{"compound": "Y3TiO6", "space_group": "No. 146", "method": "HSEsol", "remark": "doubtful", "calculated band gap [eV]": 2.3}
{"compound": "TaMoSi", "space_group": "No. 189", "method": "DFT-PBEsol", "density of states within about 0.4 eV of the Fermi level [states/eV per atom]": 0.385}
{"compound": "Ta3Rh", "space_group": "No. 223", "system": "neutral vacant Rh site, rhodium-rich, 32 atoms/cell", "method": "DFT-r2SCAN", "defect formation energy [eV]": 5.4}
{"compound": "Cs2MgH4", "space_group": "No. 139", "system": "neutral O interstitial, 63-site supercell", "method": "BEEF-vdW", "calculated widest gap near the Fermi level [eV]": 3.333, "calculated gap between filled and empty levels [eV]": 3.333}
{"compound": "Mg6Sn2O", "space_group": "P-3m1", "method": "DFT-PBEsol", "density [g/cm³]": 3.884, "mean distance to the nearest neighbour [Å]": 2.366, "lattice constant a [Å]": 6.177, "lattice constant c [Å]": 5.166, "mean distance from Mg to its nearest neighbour [Å]": 2.160}
{"compound": "MnNiS4", "space_group": "Imma", "system": "N substituting for S (next to 2 Mn and 1 Ni), 12.5% N", "method": "DFT-r2SCAN", "remark": "not the ground state; doubtful: the result may have an error that comes from the set-up or the analysis", "largest spin moment on one atom [μB]": 2.615}
{"compound": "Fe5Pd", "space_group": "P2/m", "method": "EAM (force field)", "shear modulus (Hill average) [GPa]": 73.79, "Young's modulus (Hill average) [GPa]": 194.3, "Poisson's ratio (Hill average)": 0.316, "longitudinal speed of sound in a polycrystal [km/s]": 5.583, "transverse speed of sound in a polycrystal [km/s]": 2.894, "elastic Debye temperature [K]": 419.9}
{"compound": "Cu2FeSnS4", "space_group": "P-42m", "method": "DFT-r2SCAN", "density of states within about 0.4 eV of the Fermi level [states/eV per atom]": 0.168, "largest spin moment on one atom [μB]": 3.190}